Computed values

compound	case	functional	remark	result
a-Ga0.4O0.6	O monovacancy (V_O)	HSE06	this method missed its lab check; a learned potential made the glass; only 2 of 6 sites gave a value	standard deviation over sites of the vertical level above valence band (charge -1 to -2) 0.13 eV
a-Ge30Se34Te36	-	r²SCAN+rVV10	a learned potential made the glass; this method failed its lab check; its conductivities tend to be low	Allen-Feldman thermal conductivity (600 K) 0.132 W/(m K)
a-Zn0.48Ge0.3Ga0.22O1.41	-	r²SCAN+rVV10	a learned potential made the glass; this method failed its lab check; its conductivities tend to be low	Allen-Feldman thermal conductivity (100 K) 0.431 W/(m K); Allen-Feldman thermal conductivity (150 K) 0.552 W/(m K); Allen-Feldman thermal conductivity (200 K) 0.630 W/(m K); Allen-Feldman thermal conductivity (250 K) 0.683 W/(m K); Allen-Feldman thermal conductivity (400 K) 0.766 W/(m K); Allen-Feldman thermal conductivity (500 K) 0.792 W/(m K)
amorphous Al67Si28Ca5 oxide	-	r²SCAN+rVV10	a learned potential made the glass	density 2.908 g/cm³; Young's modulus 115.174 GPa; mean coordination of the cations 4.459; mean bond length 1.799 Å; formation energy -3.140 eV/atom
a-W0.7N0.3	-	r²SCAN	a learned potential made the glass; this method failed its lab check	total thermal conductivity (600 K) 8.23 W/(m K)
a-Ti0.61Bi0.39O1.805	-	r²SCAN+rVV10	a learned potential made the glass	harmonic heat capacity (100 K) 0.169 J/(g K); harmonic heat capacity (150 K) 0.249 J/(g K); harmonic heat capacity (200 K) 0.310 J/(g K); harmonic heat capacity (250 K) 0.354 J/(g K); harmonic heat capacity (300 K) 0.387 J/(g K); harmonic heat capacity (400 K) 0.428 J/(g K)
a-Al0.61Ti0.39O1.695	-	r²SCAN+rVV10	a learned potential made the glass	density 3.566 g/cm³; Young's modulus 153.743 GPa; mean coordination of the cations 5.065; mean bond length 1.876 Å; formation energy -3.253 eV/atom
a-Hf0.59Sc0.17Zr0.15Si0.09O1.915	-	r²SCAN+rVV10	a learned potential made the glass	harmonic heat capacity (100 K) 0.135 J/(g K); harmonic heat capacity (150 K) 0.207 J/(g K); harmonic heat capacity (200 K) 0.263 J/(g K); harmonic heat capacity (250 K) 0.306 J/(g K); harmonic heat capacity (300 K) 0.338 J/(g K); harmonic heat capacity (400 K) 0.378 J/(g K)